Calculated properties

O solute at the Σ5(310)[001] STGB in fcc Au (one solute atom per 0.54 nm²) was studied in PBEsol (remark: the same calculation in r2SCAN missed its lab check; may depend strongly on the coverage), where its energy change on moving the solute from an interstitial site in bulk Au to the most stable segregation site equals -0.85 eV.